Computed values

[r2SCAN+rVV10//rev-vdW-DF2] the reaction TaBr3* → TaBr2* + Br* on Si-terminated TaSi2(10-12) (remark: the same calculation in rev-vdW-DF2 missed its lab check; the surface itself rearranges): activation energy from the adsorbed reactant = 0.39 eV
[RPBE//rev-vdW-DF2] CHOH* → HCO* + H* on Ru(101̄5): activation energy from the adsorbed reactant = 0.80 eV
[r2SCAN+rVV10//rev-vdW-DF2] H atom transfer from adsorbed CH₃CH₂CH₂CH to the Al-terminated RuAl(100) surface, leaving CH₃CH₂CH₂C* (remark: the same calculation in rev-vdW-DF2 missed its lab check): activation energy from the adsorbed reactant = 1.38 eV
[RPBE//rev-vdW-DF2] reaction Al(acac)(CH3)2* → Al(acac)(CH3)* + CH3* on Al/Ir-terminated IrAl(110), acac: acetylacetonate (remark: a bond is so stretched that an adsorbate may be little more than its pieces; the reactant is unbound in this method, so this means little): activation energy from the adsorbed reactant = 0.26 eV
[rev-vdW-DF2] reaction Ti(CH3CH(CH3)O)3(NH)* → Ti(CH3CH(CH3)O)3* + NH* on N/Ti-terminated TiN(100) (remark: this method missed its lab check): activation energy from the adsorbed reactant = 2.24 eV
[RPBE//rev-vdW-DF2] surface step BH₂OC(CH₃)(CHC(CH₃)(O))* → BHOC(CH₃)(CHC(CH₃)(O))* + H* on the Cu(111) surface (remark: the reactant is unbound in this method, so this means little): activation energy from the adsorbed reactant = 0.59 eV
[RPBE//rev-vdW-DF2] reaction Ir(EtCp)(chd)* → Ir(cyclo[C(CHCH3)CHCHCHCH])(chd)* + H* on Ir(111) precovered with 1.2 (EtCp) per nm², 1.61 nm² cell, chd: 1,3-cyclohexadiene (remark: the reactant is unbound in this method, so this means little): activation energy from the adsorbed reactant = 0.83 eV
[RPBE//rev-vdW-DF2] reaction cyclo[CCCHCHCH]* → CHCHCHCC* on Ni/Si-terminated NiSi(111) precovered with 13.0 Si per nm², simulation cell of 1.16 nm² in the surface plane (remark: the surface itself rearranges): activation energy from the adsorbed reactant = 2.21 eV, reverse activation barrier from the adsorbed product = 1.03 eV, change in transition-state energy from the clean surface, with both energies relative to the gas = 0.18 eV
[optB88-vdW//rev-vdW-DF2] Al(CH₃)₂* → Al(CH₃)* + CH₃* on Ni(111) (remark: the same calculation in rev-vdW-DF2 missed its lab check): activation energy from the adsorbed reactant = 0.03 eV
[RPBE//rev-vdW-DF2] fragmentation of adsorbed SiHN(CH₃)₂ into N(CH₃)₂ and SiH adspecies on Si-terminated Mo₃Si(110): activation energy from the adsorbed reactant = 0.43 eV
[optB88-vdW//rev-vdW-DF2] the reaction OSiO* → SiO* + O* on Rh(111) (remark: the same calculation in rev-vdW-DF2 missed its lab check): activation energy from the adsorbed reactant = 0.65 eV
[r2SCAN+rVV10//rev-vdW-DF2] the reaction W(OH)F4* → WF4* + OH* on Si-terminated tetragonal WSi2(112) (remark: the same calculation in rev-vdW-DF2 missed its lab check): activation energy from the adsorbed reactant = 0.29 eV
[RPBE//rev-vdW-DF2] SiI₃N(CH₃)₂(a) → SiI₂N(CH₃)₂(a) + I(a) step on the C49-TiSi₂(021) slab terminated by Si (bulk cell with a < c < b) (remark: the reactant is unbound in this method, so this means little): activation energy from the adsorbed reactant = 0.15 eV
[rev-vdW-DF2] the reaction AlBrCl* → AlBr* + Cl* on Al-terminated Al3Ta(110) (remark: this method missed its lab check): activation energy from the adsorbed reactant = 0.51 eV
[optB88-vdW//rev-vdW-DF2] SiHF(ads) → SiF(ads) + H(ads) on Si-terminated PtSi(011) (axes b < a < c) (remark: the same calculation in rev-vdW-DF2 missed its lab check; the barrier may be too low, as DFT didn't follow the whole path): activation energy from the adsorbed reactant = 0.53 eV
[RPBE//rev-vdW-DF2] the reaction Mo(PhEt)2* → Mo(cyclo[C(CHCH3)CHCHCHCHCH])(PhEt)* + H* on Mo(321), PhEt: ethylbenzene: activation energy from the adsorbed reactant = 0.77 eV, E_a,app (from the gas-phase reactant) = -2.12 eV
[r2SCAN+rVV10//rev-vdW-DF2] reaction C2H5* → C2H4* + H* on Al-terminated θ-CuAl2(001) precovered with 4.1 C2H5 per nm², simulation cell of 1.46 nm² in the surface plane (remark: the same calculation in rev-vdW-DF2 missed its lab check on clean surfaces' barriers; the surface itself rearranges): activation energy from the adsorbed reactant = 1.60 eV, E_a of the reverse step, with the products adsorbed apart as the reference = 1.49 eV, change in transition-state energy from the clean surface, with both energies relative to the gas = 0.11 eV
[optB88-vdW//rev-vdW-DF2] I atom transfer from adsorbed AlI₂ to the Al-terminated Al₃Ti(110) surface, leaving AlI* (remark: the same calculation in rev-vdW-DF2 missed its lab check; the top lies below the separated reactants or products): activation energy from the adsorbed reactant = 0.24 eV
[rev-vdW-DF2] reaction cyclo[CH2CH2CH2CHCH]* → cyclo[CH2CH2CHCHCH]* + H* on N-terminated ε-TaN(10-11) (remark: this method missed its lab check): activation energy from the adsorbed reactant = 0.65 eV, E_a,app (from the gas-phase reactant) = -1.39 eV
[RPBE//rev-vdW-DF2] H elimination from cyclo[CH₂CH₂CH₂CH₂CHCH]* to give cyclo[CH₂CH₂CH₂CHCHCH]* + H* on the Si-terminated (112) face of tetragonal MoSi₂: activation energy from the adsorbed reactant = 0.73 eV, E_a,app (from the gas-phase reactant) = 0.46 eV
[r2SCAN+rVV10//rev-vdW-DF2] fragmentation of adsorbed COOH into CO and OH adspecies on Si-terminated Mo₅Si₃(110) (remark: the same calculation in rev-vdW-DF2 missed its lab check): activation energy from the adsorbed reactant = 0.49 eV
[rev-vdW-DF2] the reaction Ir(CH2CHCH2)* → Ir(CH2CHCH)* + H* on Si-terminated IrSi(011) (axes b < a < c) (remark: this method missed its lab check; the barrier may be too low, as DFT didn't follow the whole path): activation energy from the adsorbed reactant = 1.46 eV
[optB88-vdW//rev-vdW-DF2] reaction SiH* → H* + Si* on Si-terminated HfSi(210) (axes b < c < a) (remark: the same calculation in rev-vdW-DF2 missed its lab check): activation energy from the adsorbed reactant = 0.39 eV
[RPBE//rev-vdW-DF2] CHNH(ads) → CNH(ads) + H(ads) on HfN(100) with mixed Hf/N termination (remark: the program warned about an electronic state): activation energy from the adsorbed reactant = 1.25 eV